{"formula": "Sr₅Cu₂O₈", "sg": "I4/mmm", "case": "V(Sr) (q = 0) defect (site 1 of 2), calculated in a cell of 45 atoms", "xc": "hybrid DFT (HSE06)", "calculated widest gap near the Fermi level [eV]": 1.721, "calculated gap between filled and empty levels [eV]": 0.072, "net spin moment of the cell [μB]": 2, "largest spin moment on one atom [μB]": 0.137}
{"formula": "Y₄Zn₃Ga", "sg": "R3̄m", "case": "V(Zn) (q = 0) defect (14-fold site), 32 atoms per supercell, pure elements as reference", "xc": "DFT-PBEsol", "defect formation energy [eV]": 1.1}
{"formula": "chalcostibite CuSbS2", "sg": "Pnma", "case": "Ti substituting for Cu, 12.5% Ti", "xc": "r2SCAN+D3(BJ)-ATM", "remark": "doubtful: the moment doesn't fit the electron count, so bands are partly filled on this k-mesh", "net spin moment of the cell [μB]": 0.778, "largest spin moment on one atom [μB]": 0.593}
{"formula": "In2Ge2O7", "sg": "Fd-3m", "case": "Re substituting for In, 1 in 8", "xc": "DFT (r2SCAN)", "lattice constant a [Å]": 9.714, "mean distance from the doped site to its 2 nearest neighbours [Å]": 2.099, "change in volume per atom [%]": -0.767}